Computed values

tetragonal NiPtAl<sub>2</sub> (I-4m2) by HSEsol → average volume per atom 12.9 Å³/atom
tetragonal Rb<sub>2</sub>Ca<sub>2</sub>PAs (P4mm) by PET-OMat-S (machine-learned potential) → lowest zone-center optical phonon frequency (negative if imaginary) 45.29 cm⁻¹
InAlN2 (R3m), -1.5% biaxial strain in the (10-10) plane by SevenNet-0 (machine-learned potential) → average volume per atom 13.1 Å³/atom
tetragonal NaInGeO<sub>4</sub> (I-4) by SCAN+rVV10 → heat of formation -1.80 eV per atom